* TlBiSe2 in R-3m, rhombohedral, (11-20)-oriented surface, 8.6 Å thick film: HSE03 calculated smallest direct gap 1.798 eV
* MgO in Fm-3m, (110) surface, 13.4 Å film: PBE calculated smallest direct gap 2.177 eV [observed: bulk MgO (Fm-3m): band gap = 7.7 eV (direct, optical)]
* wolframite-type MgWO4, (001)-oriented surface, 9.9 Å thick film: HSE06@PBE calculated smallest direct gap 5.158 eV [observed: bulk MgWO4 (wolframite, P2/c): band gap = 4.06 eV (direct, optical absorption)]
* CdZnSeTe in R3m, rhombohedral, (11-20)-oriented surface, 6.4 Å thick film: optB88-vdW calculated smallest direct gap 1.456 eV
* 1T-HfS2 in P-3m1, trigonal, nanosheet, 2 layers thick: LDA calculated smallest direct gap 1.837 eV
* Zn2PI in P3m1, trigonal, (11-20)-oriented surface, 8.1 Å thick film: PBE0@PBE calculated smallest direct gap 3.549 eV
* Pb3Se2Te in P2_1/m, monoclinic, (010)-oriented surface, 6.6 Å thick film: HSE06 (remark: doubtful) calculated smallest direct gap 1.208 eV
* ZrPtGe in F-43m, cubic, (110)-oriented surface, 8.7 Å thick film: HSE06 calculated smallest direct gap 0.353 eV